Calculated properties

- AlAs (space group F-43m, cubic), under a constant hydrostatic pressure of 4 GPa, in tension along [100], other stresses relaxed, stress and strain counted from the hydrostatic state: r²SCAN lowest phonon frequency at 20% tensile strain (small-supercell wavevectors, translational modes excluded, negative if imaginary) 1.99 THz, lowest phonon frequency at 25% tensile strain (small-supercell wavevectors, translational modes excluded, negative if imaginary) 1.72 THz
- NbN (space group P-6m2, hexagonal), Pd substituting for N: r²SCAN (remark: not checked against measurements) solution energy of Pd relative to bulk Pd and N2 9.33 eV